Calculated properties

With PET-OMAD-S+D3(BJ) (machine-learned potential), we obtain for a neutral Hf vacancy in HfI3 (P-31m) (24-atom cell, I-rich) a formation energy of -4.05 eV. With DFT (LDA), we obtain for a neutral Al-on-In antisite in Sc5In2AlN8 (C222) (48-atom cell, from the pure elements) (remark: doubtful: it includes the strain energy of another functional's geometry) a formation energy of -2.72 eV. With DFT (r2SCAN), we obtain for a neutral Si vacancy (next to 5 Si, 1 V and 4 W) in VW4Si10 (Fmmm) (45-atom cell, from the pure elements) a formation energy of 2.82 eV. With rev-vdW-DF2, we obtain for neutral antisite tin on the tellurium sublattice (site 4 of 4) in ordered Sn0.25Ge0.75Te (Pm) (32-atom cell, from the pure elements) (remark: doubtful: it includes the strain energy of another functional's geometry) a formation energy of 1.25 eV.